Relaxed structures from a DFT study of C on Sb's site at the Sb core of the 30° Shockley partial in AlSb (F-43m)

They can include metastable forms and reference structures, such as a clean host or a free molecule. Learned potentials proposed many of the starting structures, and made any amorphous part.

The defect in the dipole's cell (Al288CSb287, charge -2, net moment 1 μB), relaxed in r2SCAN:
576
Lattice="23.3494 -21.4254 1.0394 22.1577 21.4254 -0.9375 0 0 17.4789" pbc="T T T"
Sb 13.619 10.234 -0.402
Al 16.16 11.12 -0.264
Al 31.307 11.171 -0.333
Sb 18.736 6.671 -0.215
Sb 26.317 6.666 -0.18
Al 21.264 7.555 -0.178
Al 28.832 7.562 -0.238
Sb 21.244 10.232 -0.191
Sb 28.805 10.232 -0.242
Al 23.772 11.123 -0.186
Sb 16.189 13.804 -0.233
Al 18.73 14.689 -0.152
Al 26.311 14.696 -0.186
Al 26.383 3.993 -0.121
Sb 23.785 13.798 -0.146
Sb 18.799 17.366 -0.056
Sb 26.411 17.368 -0.126
Al 16.489 0.428 0.021
Al 24.005 0.422 0.033
Al 21.342 18.269 -0.025
Sb 14.021 -0.498 0.088
Sb 11.638 -4.122 0.305
Al 14.107 -3.184 0.257
Al 29.261 -3.126 0.251
Sb 31.915 -7.571 0.421
Al 11.696 -6.758 0.449
Sb 34.469 -3.915 0.417
Al 34.448 -6.621 0.524
Sb 9.159 -7.605 0.624
Al 6.803 -3.161 0.705
Al 37.035 -3.068 0.915
Sb 6.819 -0.479 0.954
Al 4.342 0.437 1.018
Sb 44.868 -0.475 1.2
Al 42.382 0.443 1.252
Sb 4.643 3.106 1.318
Sb 37.2 -0.406 1.373
Al 7.234 3.924 1.394
Sb 7.262 6.628 1.492
Al 37.575 4.098 1.617
Sb 37.608 6.765 1.654
Al 9.803 7.522 1.69
Sb 12.451 3.041 1.83
Sb 35.071 3.261 1.81
Al 32.587 7.628 1.802
Sb 32.57 10.284 1.825
Al 12.35 11.16 1.758
Sb 10.316 -0.618 1.874
Al 14.964 3.984 1.949
Sb 14.919 6.668 1.865
Sb 30.096 6.676 1.938
Sb 17.441 10.239 1.934
Al 30.156 4.001 2.003
Sb 22.533 6.664 2.015
Al 17.452 7.559 1.956
Al 25.053 7.553 2.006
Sb 25.026 10.226 1.997
Al 19.976 11.125 1.992
Al 27.545 11.118 1.951
Sb 19.998 13.804 2.032
Sb 27.547 13.787 1.986
Al 22.533 14.694 2.049
Sb 32.742 -0.457 2.117
Sb 20.079 3.105 2.062
Sb 27.65 3.099 2.069
Al 22.597 3.99 2.077
Sb 22.616 17.371 2.135
Al 25.16 18.27 2.092
Sb 17.737 -0.462 2.236
Sb 25.29 -0.47 2.224
Al 12.692 0.38 2.227
Al 20.233 0.433 2.217
Al 27.802 0.426 2.182
Sb 20.398 -18.302 2.401
Al 22.922 -17.4 2.368
Sb 22.992 -14.723 2.448
Al 22.98 -6.697 2.447
Sb 22.896 -4.023 2.362
Al 17.85 -3.135 2.38
Al 25.424 -3.142 2.374
Al 17.97 -13.805 2.509
Al 25.524 -13.834 2.461
Sb 25.548 -11.156 2.486
Sb 17.97 -11.136 2.534
Al 20.487 -10.251 2.483
Al 28.084 -10.277 2.535
Sb 20.46 -7.577 2.462
Sb 28.073 -7.596 2.5
Al 15.417 -6.704 2.532
Sb 15.355 -4.035 2.467
Sb 30.56 -4.02 2.479
Al 10.405 -3.159 2.537
Al 33.089 -3.082 2.531
Al 12.933 -10.263 2.648
Al 30.606 -6.699 2.581
Al 35.056 0.72 2.618
Sb 33.173 -11.199 2.685
Sb 12.914 -7.606 2.655
Sb 35.722 -7.564 2.741
Al 7.906 -6.747 2.833
Sb 7.932 -4.092 2.903
Al 38.273 -6.707 2.982
Sb 38.336 -4.027 3.076
Al 8.244 0.382 3.14
Al 40.904 -3.149 3.182
Sb 3.129 -0.471 3.222
Al 0.627 0.439 3.299
Sb 41.145 -0.477 3.421
Al 38.65 0.406 3.518
Sb 8.511 3.047 3.604
Sb 38.797 3.112 3.754
Al 11.08 3.902 3.93
Sb 11.083 6.609 3.911
Al 36.358 7.647 3.864
Al 33.868 4.186 4.006
Sb 33.827 6.825 3.997
Al 13.615 7.546 4.023
Sb 13.622 10.244 3.969
Al 31.316 11.141 4.036
Al 28.834 7.565 4.129
Sb 28.803 10.234 4.127
Al 16.163 11.132 4.108
Sb 16.19 13.818 4.141
Sb 16.266 3.102 4.17
Sb 31.426 3.105 4.175
Al 18.79 3.994 4.229
Al 26.381 3.988 4.248
Sb 18.732 6.671 4.156
Sb 26.32 6.663 4.19
Al 21.261 7.554 4.193
Sb 21.242 10.231 4.179
Al 23.769 11.122 4.186
Sb 23.787 13.798 4.225
Al 18.735 14.697 4.222
Al 26.314 14.69 4.189
Al 31.519 0.408 4.326
Sb 23.868 3.096 4.274
Sb 18.815 17.375 4.324
Sb 26.374 17.367 4.274
Al 21.37 18.271 4.346
Sb 13.972 -0.491 4.445
Sb 21.496 -0.462 4.42
Sb 29.019 -0.469 4.407
Al 16.456 0.431 4.402
Al 24.008 0.424 4.397
Sb 24.184 -18.304 4.537
Al 26.73 -17.412 4.547
Al 21.63 -3.135 4.547
Al 19.148 -17.403 4.604
Sb 26.795 -14.731 4.64
Al 21.732 -13.83 4.64
Sb 24.255 -7.59 4.64
Al 19.192 -6.691 4.649
Sb 19.119 -4.019 4.579
Sb 26.713 -4.035 4.585
Al 29.243 -3.133 4.627
Sb 19.212 -14.724 4.677
Al 29.344 -13.864 4.704
Sb 21.747 -11.152 4.666
Sb 29.369 -11.172 4.727
Al 24.274 -10.267 4.666
Al 16.709 -10.245 4.729
Sb 16.68 -7.578 4.716
Al 26.785 -6.71 4.67
Al 14.089 -3.161 4.657
Sb 14.192 -11.118 4.83
Al 31.908 -10.272 4.847
Sb 31.92 -7.572 4.789
Al 11.652 -6.714 4.846
Sb 11.596 -4.052 4.809
Sb 34.485 -3.915 4.781
Al 34.454 -6.623 4.89
Sb 9.147 -7.626 5.007
Al 6.742 -3.158 5.135
Al 35.109 0.721 5.235
Al 37.071 -3.103 5.261
Sb 6.932 -0.477 5.331
Al 4.426 0.439 5.408
Sb 44.864 -0.469 5.574
Al 42.356 0.438 5.647
Sb 37.42 -0.474 5.722
Sb 4.647 3.115 5.69
Al 7.212 3.983 5.761
Sb 7.257 6.669 5.867
Al 37.6 4.1 5.959
Sb 37.617 6.765 6.029
Sb 35.114 3.239 6.135
Al 9.807 7.527 6.066
Al 12.351 11.161 6.131
Sb 12.42 3.07 6.195
Sb 14.911 6.667 6.237
Al 32.582 7.64 6.211
Sb 32.567 10.295 6.22
Al 14.954 3.983 6.32
Al 30.147 4.007 6.342
Sb 30.091 6.683 6.309
Al 17.447 7.554 6.327
Sb 17.439 10.235 6.303
Al 27.54 11.107 6.326
Sb 20.07 3.1 6.435
Sb 27.644 3.1 6.439
Sb 22.528 6.659 6.386
Al 25.05 7.547 6.375
Sb 25.02 10.22 6.368
Al 19.975 11.12 6.363
Sb 20.002 13.798 6.401
Sb 27.535 13.774 6.367
Al 22.536 14.692 6.422
Sb 32.955 -0.396 6.471
Al 22.592 3.984 6.45
Sb 22.626 17.368 6.519
Al 25.17 18.268 6.506
Sb 17.694 -0.463 6.623
Sb 25.268 -0.476 6.6
Al 12.729 0.435 6.601
Al 20.207 0.428 6.591
Al 27.766 0.426 6.576
Al 22.927 -17.406 6.735
Sb 20.397 -18.305 6.772
Sb 22.996 -14.727 6.814
Al 25.529 -13.837 6.827
Sb 20.462 -7.58 6.835
Al 22.981 -6.7 6.819
Sb 22.897 -4.027 6.753
Sb 30.585 -3.999 6.841
Al 17.84 -3.136 6.763
Al 25.423 -3.146 6.754
Al 17.975 -13.801 6.874
Sb 25.553 -11.157 6.852
Sb 17.971 -11.133 6.905
Al 20.489 -10.252 6.856
Al 28.09 -10.275 6.901
Sb 28.084 -7.591 6.867
Al 15.408 -6.701 6.906
Al 30.619 -6.685 6.947
Sb 15.34 -4.032 6.854
Al 33.119 -3.048 6.887
Al 12.924 -10.237 7.031
Sb 12.893 -7.573 7.04
Sb 33.175 -11.196 7.059
Sb 35.719 -7.563 7.114
Al 10.416 -3.309 7.145
Sb 10.407 -0.681 7.088
Al 7.895 -6.777 7.227
Sb 7.902 -4.122 7.307
Al 38.268 -6.703 7.362
Sb 38.32 -4.02 7.467
Al 40.887 -3.14 7.552
Sb 3.159 -0.47 7.585
Al 8.108 0.462 7.61
Al 0.657 0.439 7.651
Sb 41.061 -0.46 7.819
Al 38.555 0.477 7.962
Sb 8.48 3.101 7.976
Sb 38.787 3.154 8.133
Al 36.354 7.651 8.237
Al 11.072 3.884 8.332
Sb 11.076 6.596 8.291
Sb 13.618 10.233 8.342
Al 33.867 4.065 8.35
Sb 33.853 6.737 8.358
Al 13.609 7.532 8.401
Al 31.306 11.165 8.416
Sb 16.244 3.086 8.543
Sb 31.391 3.133 8.535
Sb 18.723 6.66 8.528
Al 28.83 7.56 8.503
Sb 28.803 10.23 8.502
Al 16.159 11.118 8.478
Sb 16.191 13.802 8.507
Al 31.601 0.469 8.615
Sb 23.869 3.093 8.645
Al 18.775 3.98 8.6
Al 26.383 3.99 8.62
Sb 26.315 6.663 8.562
Al 21.254 7.548 8.565
Sb 21.239 10.226 8.552
Al 23.768 11.118 8.56
Sb 23.783 13.796 8.601
Al 18.732 14.688 8.586
Al 26.311 14.689 8.573
Sb 29.093 -0.459 8.743
Sb 18.806 17.365 8.679
Sb 26.416 17.364 8.682
Al 21.35 18.268 8.707
Sb 21.497 -0.472 8.777
Al 16.389 0.413 8.796
Al 24.002 0.42 8.768
Sb 24.189 -18.304 8.907
Al 26.731 -17.411 8.923
Al 21.599 -3.145 8.928
Sb 13.867 -0.508 8.899
Al 19.152 -17.398 8.976
Sb 19.215 -14.719 9.045
Sb 26.795 -14.731 9.011
Al 21.737 -13.831 9.007
Sb 21.755 -11.153 9.033
Al 24.281 -10.267 9.034
Sb 24.263 -7.589 9.009
Al 19.184 -6.696 9.017
Al 26.793 -6.708 9.038
Sb 19.075 -4.026 8.976
Sb 26.734 -4.03 8.952
Al 29.263 -3.127 8.99
Al 29.339 -13.854 9.087
Sb 29.367 -11.165 9.102
Al 16.701 -10.251 9.099
Sb 16.676 -7.587 9.082
Al 14.072 -3.191 9.062
Sb 14.174 -11.099 9.217
Al 31.906 -10.269 9.218
Sb 31.916 -7.57 9.16
Sb 34.469 -3.914 9.154
Al 11.666 -6.716 9.277
Al 34.449 -6.62 9.262
Sb 9.146 -7.61 9.405
Sb 11.594 -4.061 9.438
Al 6.813 -3.187 9.584
Al 37.035 -3.069 9.649
Sb 6.875 -0.5 9.76
Al 4.386 0.436 9.811
Sb 44.884 -0.475 9.912
Al 42.393 0.442 9.976
Sb 37.197 -0.407 10.106
Sb 4.636 3.112 10.071
Al 7.201 3.98 10.168
Sb 7.252 6.666 10.249
Al 37.579 4.088 10.355
Sb 37.616 6.752 10.395
Al 9.801 7.529 10.441
Sb 35.073 3.259 10.549
Al 32.59 7.638 10.548
Al 12.349 11.161 10.5
Sb 12.388 2.987 10.589
Sb 14.895 6.629 10.611
Sb 32.575 10.297 10.575
Al 14.924 3.934 10.701
Al 30.159 4.007 10.744
Sb 30.1 6.685 10.68
Al 17.431 7.533 10.7
Al 25.05 7.547 10.748
Sb 17.428 10.219 10.676
Sb 25.024 10.219 10.741
Al 19.963 11.111 10.734
Al 27.544 11.11 10.7
Sb 27.536 13.773 10.744
Sb 20.068 3.09 10.801
Sb 27.654 3.103 10.808
Al 22.589 3.982 10.817
Sb 22.528 6.656 10.755
Sb 19.986 13.791 10.773
Al 22.518 14.685 10.792
Sb 32.742 -0.457 10.857
Al 20.227 0.418 10.942
Al 27.807 0.429 10.919
Sb 22.586 17.363 10.883
Al 25.121 18.265 10.864
Sb 17.73 -0.488 10.954
Sb 25.297 -0.47 10.954
Sb 20.404 -18.303 11.137
Al 22.93 -17.403 11.104
Sb 22.913 -4.027 11.11
Al 25.437 -3.142 11.115
Sb 22.997 -14.726 11.183
Al 17.974 -13.805 11.245
Al 25.528 -13.837 11.198
Sb 25.55 -11.158 11.224
Al 20.492 -10.255 11.22
Sb 20.464 -7.584 11.2
Sb 28.075 -7.599 11.242
Al 22.983 -6.701 11.185
Sb 30.563 -4.02 11.217
Al 17.76 -3.159 11.164
Al 12.636 0.344 11.165
Sb 17.975 -11.137 11.27
Al 28.086 -10.28 11.278
Al 15.395 -6.698 11.26
Al 30.607 -6.699 11.32
Sb 15.233 -4.041 11.314
Al 33.092 -3.083 11.27
Sb 33.172 -11.194 11.429
Al 12.915 -10.195 11.428
Al 35.056 0.718 11.356
Sb 35.721 -7.564 11.48
Sb 12.878 -7.523 11.491
Al 7.89 -6.762 11.631
Al 38.271 -6.708 11.72
Sb 8.027 -4.117 11.755
Sb 38.332 -4.027 11.811
Al 40.899 -3.15 11.912
Al 10.661 -3.515 12.03
Sb 3.088 -0.473 11.963
Al 0.598 0.443 12.027
Al 8.043 0.379 12.023
Sb 41.146 -0.479 12.143
Sb 10.404 -0.806 12.22
Al 38.652 0.4 12.247
Sb 8.484 3.038 12.351
Sb 38.801 3.103 12.489
Al 36.362 7.64 12.596
Al 11.066 3.884 12.702
Al 33.87 4.185 12.744
Sb 11.07 6.594 12.659
Sb 33.83 6.823 12.736
Sb 13.614 10.232 12.709
Al 13.605 7.532 12.767
Al 16.154 11.123 12.848
Al 31.366 11.227 12.78
Sb 16.235 3.025 12.91
Sb 31.427 3.106 12.915
Sb 18.716 6.637 12.895
Sb 26.337 6.68 12.928
Al 21.246 7.534 12.932
Al 28.853 7.599 12.869
Sb 21.23 10.213 12.919
Sb 28.848 10.278 12.868
Al 23.757 11.107 12.927
Sb 16.18 13.81 12.88
Al 26.288 14.675 12.939
Sb 23.877 3.102 13.01
Al 18.761 3.953 12.965
Al 26.389 4.002 12.986
Sb 23.765 13.782 12.967
Al 18.723 14.69 12.961
Sb 26.339 17.345 13.027
Sb 21.513 -0.464 13.139
Sb 29.02 -0.468 13.147
Al 16.471 0.338 13.14
Al 24.022 0.427 13.126
Al 31.519 0.409 13.066
Sb 18.787 17.369 13.062
Al 21.331 18.271 13.084
Sb 14.032 -0.696 13.215
Sb 24.174 -18.303 13.283
Al 19.149 -17.404 13.339
Al 26.72 -17.409 13.302
Sb 19.117 -4.031 13.308
Sb 26.723 -4.035 13.325
Al 21.628 -3.136 13.28
Sb 19.215 -14.725 13.413
Sb 26.789 -14.729 13.384
Al 21.735 -13.832 13.376
Sb 21.751 -11.154 13.404
Al 24.277 -10.269 13.405
Sb 16.674 -7.579 13.445
Sb 24.258 -7.592 13.379
Al 19.186 -6.702 13.383
Al 26.787 -6.711 13.41
Al 29.25 -3.132 13.367
Al 29.338 -13.862 13.472
Sb 29.367 -11.171 13.478
Al 16.715 -10.241 13.463
Sb 31.919 -7.571 13.53
Sb 34.485 -3.914 13.521
Al 13.559 -3.452 13.454
Sb 14.203 -11.128 13.557
Al 31.905 -10.27 13.591
Al 34.454 -6.623 13.63
Al 11.694 -6.224 13.609
C 11.69 -4.217 13.599
Sb 9.268 -7.523 13.756
Al 6.705 -3.196 13.908
Al 37.071 -3.103 14
Al 35.113 0.718 13.973
Sb 6.738 -0.505 14.15
Al 4.296 0.452 14.184
Sb 44.83 -0.469 14.302
Al 42.332 0.44 14.379
Sb 4.63 3.116 14.444
Sb 37.426 -0.475 14.459
Al 7.219 3.934 14.545
Sb 7.256 6.633 14.623
Al 37.603 4.091 14.693
Sb 37.624 6.753 14.757
Al 9.799 7.52 14.813
Sb 12.442 3.028 14.934
Sb 35.115 3.235 14.872
Al 32.584 7.645 14.945
Al 12.346 11.158 14.869
Sb 14.913 6.653 14.972
Sb 30.095 6.688 15.047
Sb 17.434 10.228 15.04
Sb 32.574 10.301 14.954
Al 14.961 3.968 15.056
Al 30.148 4.011 15.079
Sb 22.534 6.661 15.122
Al 17.445 7.547 15.064
Al 25.055 7.553 15.111
Sb 25.031 10.225 15.103
Al 19.968 11.113 15.101
Al 27.552 11.122 15.059
Sb 19.988 13.79 15.14
Sb 27.553 13.787 15.099
Sb 10.495 -0.822 15.155
Sb 32.957 -0.397 15.211
Sb 20.076 3.095 15.168
Sb 27.646 3.103 15.176
Al 22.596 3.986 15.184
Al 22.517 14.683 15.161
Al 25.106 18.262 15.227
Al 10.744 -3.537 15.264
Sb 17.762 -0.479 15.342
Sb 25.267 -0.472 15.338
Al 12.836 0.386 15.319
Al 20.253 0.424 15.318
Al 27.766 0.429 15.315
Sb 22.578 17.358 15.251
Al 17.776 -3.152 15.444
Sb 20.387 -18.304 15.512
Al 22.915 -17.401 15.478
Sb 15.259 -4.061 15.5
Sb 22.906 -4.027 15.479
Al 25.429 -3.143 15.488
Sb 22.99 -14.723 15.555
Al 17.978 -13.802 15.61
Al 25.523 -13.834 15.57
Sb 25.55 -11.154 15.594
Sb 17.975 -11.134 15.639
Al 20.492 -10.254 15.593
Al 28.087 -10.272 15.648
Sb 20.461 -7.583 15.57
Sb 28.083 -7.588 15.61
Al 22.98 -6.7 15.555
Sb 30.587 -3.998 15.583
Al 33.121 -3.048 15.628
Al 12.918 -10.211 15.721
Sb 12.882 -7.546 15.674
Al 15.404 -6.715 15.651
Al 30.618 -6.683 15.688
Sb 33.17 -11.201 15.8
Sb 35.716 -7.566 15.853
Al 7.907 -6.729 15.925
Sb 8.095 -4.085 15.96
Al 38.264 -6.705 16.102
Sb 38.313 -4.021 16.21
Al 40.878 -3.139 16.297
Sb 3.045 -0.479 16.333
Al 8.243 0.291 16.279
Al 0.58 0.45 16.396
Sb 41.059 -0.46 16.564
Al 38.553 0.477 16.705
Sb 8.544 2.977 16.705
Sb 38.782 3.155 16.876
Sb 11.083 6.587 17.021
Al 36.357 7.643 16.954
Al 11.099 3.873 17.062
Al 33.867 4.062 17.087
Sb 33.854 6.733 17.091
Al 13.613 7.534 17.132
Sb 16.274 3.099 17.277
Sb 31.39 3.132 17.272
Al 18.795 3.994 17.334
Al 31.6 0.468 17.354
Sb 23.871 3.096 17.382
Sb 21.503 -0.468 17.527
Sb 29.09 -0.458 17.483
Sb 24.172 -18.299 17.649
Al 21.599 -3.142 17.64
Al 19.147 -17.396 17.718
Al 26.717 -17.404 17.669
Al 21.733 -13.828 17.75
Sb 24.259 -7.586 17.749
Sb 19.074 -4.025 17.651
Sb 26.73 -4.026 17.692
Sb 19.211 -14.717 17.787
Sb 26.788 -14.725 17.754
Al 29.338 -13.864 17.831
Sb 21.752 -11.15 17.776
Sb 29.366 -11.172 17.843
Al 16.705 -10.257 17.834
Al 24.277 -10.264 17.776
Sb 16.681 -7.593 17.823
Al 19.185 -6.695 17.752
Al 26.789 -6.703 17.778
Sb 14.178 -11.11 17.903
Al 31.903 -10.27 17.958
